Computed values

Task: estimate the r2SCAN+rVV10 with HSE06 band edges result for orthorhombic BaB₂Se₆ (001) covered by cubic InP (100).
Answer: valence band offset of InP with respect to BaB₂Se₆ 1.44 eV and conduction band offset of InP with respect to BaB₂Se₆ 0.23 eV

Q: What does r2SCAN+rVV10 give for P-6m2 MoP(10-11) on R-3m RbSmSe2(10-14)?
A: The shortest distance across the interface is 2.65 angstrom and the interface dipole barrier is 1.33 eV.

Q: What does r2SCAN with HSE06 band edges give for Pt₂Ge deposited on In₂AsP (001) (remark: this method failed a lab check: a barrier's change between two contacts on one III–V crystal; this method failed a lab check: a barrier's change between two nitrides or other such compounds on Si or Ge)?
A: The φBn is 0.25 eV and the φBp is 0.50 eV.

Task: estimate the r²SCAN result for RuSb deposited on Si (100).
Answer: interfacial energy σ 0.01 J/m²